First-principles data

- Sr2Zn2Sb2O (P63/mmc): r2SCAN meta-GGA unit-cell edge length a 4.457 Å, c 19.68 Å
- LaCoBC (P4/nmm): PET-OMat-S (machine-learned potential) C44 36.83 GPa, Hill-averaged Poisson ratio 0.319, vL (polycrystal) 5.365 km/s, vt (polycrystal) 2.766 km/s, elastic Debye temperature θD 385.5 K
- NiSn2 (Pnma): r2SCAN meta-GGA unit-cell edge length a 5.056 Å, unit cell dimension b 4.071 Å, c 11.70 Å, crystal density 8.170 g/cm3, average nearest-neighbour interatomic distance 2.601 Å, separation of the closest pair of atoms 2.577 Å
- Ti3TaRu2 (P4/mmm): SevenNet-l3i5 (machine-learned potential) C44 37.16 GPa, Hill-averaged Poisson ratio 0.399, vL (polycrystal) 5.288 km/s, vt (polycrystal) 2.172 km/s, elastic Debye temperature θD 292.5 K
- Ti4CoZn3 (P4/mmm), (110)-oriented surface, film 10.7 angstroms in thickness: DFT (PBEsol) E_surf 2.0 J m-2
- ζ-Nb2O5, Y_Nb, sublattice concentration 1/8: vdW-DF total magnetic moment per cell 2 μB, maximum local spin moment 0.666 μB
- YBiO3 (R-3), (0001) surface, 19.7 Å film: HSE06 hybrid DFT ionization potential (IP) 6.9 eV
- padmaite (PdBiSe), neutral H_i, 24-atom cell, μi = μi(pure element): DFT (PBEsol) formation enthalpy 0.6 eV
- LaPd4Sn6 (I-42m), (001) surface, 10.0 Å film: r2SCAN+D3(BJ) DOS within ~0.2 eV of EF 0.384 states/eV per atom
- cubic ZrV2O7 (Pa-3): HSE06 hybrid DFT E_form -2.8 eV per atom
- YScIn2N4 (I-4m2), (100) surface, 4.7 Å film: r2SCAN meta-GGA E_surf 1.0 J m-2
- HfV2O6 (C2/m), (110)-oriented surface, film 9.7 angstroms in thickness: MACE-MPA-0 (machine-learned potential) E_surf 0.7 J m-2
- Ba3SrNb2O9 (P-3m1), Cr_Nb, sublattice concentration 1/4: r2SCAN+rVV10 total magnetic moment per cell 1 μB, maximum local spin moment 1.005 μB
- NaHgSe (C2/m): PET-OMat-S (machine-learned potential) G_Hill 3.83 GPa, E_VRH 10.21 GPa, Hill-averaged Poisson ratio 0.332, vL (polycrystal) 1.685 km/s, vt (polycrystal) 0.846 km/s, elastic Debye temperature θD 89.67 K
- Pu2Pt2In (P4/mbm), (100) surface, 3.8 Å film: r2SCAN meta-GGA (remark: not the ground state) work function φ 2.7 eV
- Ca2AuAsO6 (C2/m): r2SCAN meta-GGA (remark: doubtful) CBM effective mass 3.04 m_0
- MgScCu2Ga2 (P-3m1), Ag_Cu, sublattice concentration 1/12: r2SCAN meta-GGA DOS within ~0.4 eV of EF 0.399 states/eV per atom
- RuB (I41md): HSE06 hybrid DFT DOS within ~0.2 eV of EF 0.393 states/eV per atom, ⟨vF⟩ 4.733 10⁵ m/s
- Sr2Ag6Sn (P-3m1), (11-20)-oriented surface, film 11.9 angstroms in thickness: vdW-DF2 work function φ 4.1 eV
- BaSiSe3 (C2/m), As_Se (3-fold site), 4.17% As doping: DFT (PBEsol) total magnetic moment per cell 1 μB, maximum local spin moment 0.301 μB
- Ti6AlSnC2 (Fm-3m): DFT-LDA computed band-gap energy 0.0 eV
- A15 Mo3Al (Pm-3n): MS-PBEl DOS within ~0.4 eV of EF 0.437 states/eV per atom
- ordered TiIn0.5Ga0.5 (P4/mmm), (110)-oriented surface, film 4.1 angstroms in thickness: r2SCAN meta-GGA work function φ 4.2 eV
- SrCo4RhP2 (Immm): r2SCAN meta-GGA crystal density 7.363 g/cm3, average nearest-neighbour interatomic distance 2.320 Å, unit-cell edge length a 3.585 Å, unit cell dimension b 6.393 Å, c 9.607 Å, mean Rh NN distance 2.289 Å
- Ta5B2P (Fmmm), Sn_Ta (4-fold site), sublattice concentration 1/20: HSE06 hybrid DFT substitutional energy 4.7 eV
- hexagonal ZrO (P-62m), Li_Zr (3-fold site), sublattice concentration 1/18: HSEsol DOS within ~0.4 eV of EF 0.185 states/eV per atom
- Mn2FeNi (I-4m2), (100)-oriented surface, film 5.2 angstroms in thickness: SOGGA (remark: doubtful) computed band-gap energy 0.0 eV
- Tl2SnFCl5 (I4mm): HSE06 hybrid DFT computed band-gap energy 3.7 eV
- VTa2NbC4 (R-3m): PET-MAD-S 1.6 (machine-learned potential) G_Hill 155.0 GPa, E_VRH 381.5 GPa, C11 441.1 GPa, C12 123.7 GPa, C13 157.5 GPa, C33 365.1 GPa
- RuWO5 (Amm2): r2SCAN-L DOS within ~0.4 eV of EF 0.257 states/eV per atom
- ordered MoVS2.5Se1.5 (P1), Sb_Mo (next to 3 S and 3 Se), sublattice concentration 1/4: r2SCAN+D3(BJ) unit-cell edge length a 3.287 Å, unit cell dimension b 5.700 Å, c 12.73 Å, average distance from the impurity site to the 6 nearest atoms 2.610 Å, volume change per atom 4.179 %
- titanite-type CaAlSiO4F, Bi_Si, sublattice concentration 1/4: TPSSh computed widest band gap in the vicinity of the Fermi level 2.699 eV, computed HOMO-LUMO gap 1.207 eV, total magnetic moment per cell 1 μB, maximum local spin moment 0.229 μB